DFT results

Measurements on unstrained SnS2 (P-3m1) find a bulk modulus of 27.9 GPa. Within PBE+D3(BJ), 2H-SnS2 (under biaxial strain of -2% in the (0001) plane) is found to have a bulk elastic modulus of 40 GPa. trigonal MgCdTe2 (space group P3m1, trigonal) was studied in PET-OMAD-S (machine-learned potential), where its bulk elastic modulus equals 38 GPa.